Calculated properties

compound, symmetry, system, functional, remark, result
rhombohedral Bi2SbTe, No. 166, -, DFT-PBEsol, -, lowest optical phonon frequency at Γ (imaginary shown as negative) 55.10 cm⁻¹
cubic BaSnO3, No. 221, "point defect Nb(Ba), 1 in 8", PBEsol+SOC, doubtful, net magnetic moment of the simulation cell (spin only) 1.312 Bohr magnetons; largest single-site spin moment (m_max) 0.929 Bohr magnetons; maximum absolute local orbital moment 0.051 Bohr magnetons
tetragonal Ta4Co5 (1 0 0) surface, No. 139, 4.0 Å film, WC, -, density of states N(E) averaged over approximately EF ± 0.2 eV 1.186 states/eV per atom; spin polarization near EF -47.43 %; largest single-site spin moment (m_max) 1.360 Bohr magnetons
cubic TaMn2Si, No. 225, -, DFT-PBEsol, -, bulk modulus K 260 GPa
rhombohedral Ba2SrRu3O9, No. 166, -, MS1, doubtful: it includes the strain energy of another functional's geometry, E_f -1.9 eV atom⁻¹
Sc2NbPt9, P4/mmm, "Ni substituting for Pt (site 2 of 4), 1 in 18", DFT-r2SCAN, -, density of states N(E) averaged over approximately EF ± 0.4 eV 0.410 states/eV per atom
YHBrI, P-6m2, "Hf substituting for Y (site 2 of 2), 1 in 8", HSE06+D3(BJ), -, computed largest spacing between adjacent energy levels near the Fermi level 3.231 eV; computed HOMO-LUMO gap 0.217 eV; net magnetic moment of the simulation cell (spin only) 1 Bohr magnetons; largest single-site spin moment (m_max) 0.386 Bohr magnetons
triclinic CoAl3, No. 2, "point defect Co(Al) (q = 0) (site 1 of 7), 32-atom cell", DFT-r2SCAN, -, maximum change in position of a host atom 0.376 Å
CsCl-type ThSe (1 1 0) surface, -, 20.4 Å film, TASK, -, work function 0.8 eV
tetragonal BaZrIr (1 0 0) surface, No. 129, 11.7 Å film, DFT-PBEsol, -, density of states N(E) averaged over approximately EF ± 0.2 eV 1.180 states/eV per atom
BaMgAg, -, "(001) thin film, about 9 Å thick (on the ordered crystal's own axes), with Sr for the outermost Ba", DFT-HSE06, -, computed Eg 0.0 eV
tetragonal Ca4GeS5, No. 79, -, DFT-r2SCAN, doubtful, effective mass of electrons 0.46 m_e
HfZr2TiS8, -, "point defect V(S) (q = 0) (site 8 of 8) in a sheet, 36-atom cell", DFT-HSE06, doubtful, electron affinity (EA) 5.0 eV
PtTeSe4, C2/m, "sheet, 2 layers", rVV10, -, electron affinity (EA) 5.0 eV
trigonal Cs2KI3 (11-20) surface, No. 164, 7.9 Å film, DFT-r2SCAN, -, surface formation energy 0.2 J/m²
SnGeSe2, -, 2D slab, vdW-DF-cx, -, VBM depth below vacuum 4.3 eV
monoclinic TiNbAl6 (0 1 0) surface, No. 12, 9.5 Å film, WC, -, work function 4.1 eV
Ge2PtS2Te2, -, sheet, SG4, -, electron affinity (EA) 4.8 eV
tetragonal MnPdNiGa (1 0 0) surface, No. 119, 7.6 Å film, DFT-HSE06, -, density of states N(E) averaged over approximately EF ± 0.2 eV 0.331 states/eV per atom; spin polarization near EF -16.26 %; largest single-site spin moment (m_max) 4.537 Bohr magnetons
monoclinic La8AuZn2 (1 0 0) surface, No. 12, 9.0 Å film, DFT-r2SCAN, -, density of states N(E) averaged over approximately EF ± 0.2 eV 1.065 states/eV per atom
monoclinic Cr2Ag2SbS6 (0 1 0) surface, No. 12, 10.7 Å film, DFT-r2SCAN, -, surface formation energy 0.5 J/m²
tetragonal Au4Cu3, No. 139, "point defect Au(Cu) (q = 0) (13-fold site), 35-atom cell", DFT-r2SCAN, -, mean radial displacement of the defect's first coordination shell (positive outward) 0.062 Å; maximum change in position of a host atom 0.131 Å
monoclinic La4Pd2Sn5, No. 12, "point defect Y(La) (15-fold site), 1 in 12", PET-MAD-S 1.6 (machine-learned potential), -, substitution energy E_sub 0.2 eV
tetragonal K2TlVSe4 (1 0 0) surface, No. 121, 7.8 Å film, DFT-HSE06, -, computed Eg 2.4 eV